hydroxylated m-HfO₂(1̄11) with terminal and bridging OH coverages of 2.3 and 2.3 nm⁻², surface Hf atom (bonded to 6 O, and to F of the adsorbate; 1.8 Å below the adsorbate-free surface's top heavy atom) beside intact adsorbed CH3F, at a coverage of 0.76/nm² by r²SCAN+rVV10 -> smallest bond length d(Hf–O) 2.02 angstrom, maximum Hf–O bond length 2.24 angstrom, d(Hf–F_ads) 2.33 angstrom